Task: estimate the r2SCAN meta-GGA result for Sr2Pd4SnGe3 (No. 115).
Answer: avg. Bader vol. (Sr) 18.4 Å^3, avg. Bader vol. (Pd) 22.0 Å^3, avg. Bader vol. (Sn) 22.1 Å^3 and avg. Bader vol. (Ge) 19.6 Å^3

Q: What does r2SCAN+rVV10 give for Ba3Cu2As4 (No. 12)?
A: The avg. Bader vol. (Ba) is 27.3 Å^3, the avg. Bader vol. (Cu) is 17.9 Å^3 and the avg. Bader vol. (As) is 29.6 Å^3.